Computed values

Task: estimate the PBE0 result for Mg2BeCd2HgSe6 (Pm).
Answer: computed smallest direct gap 2.747 eV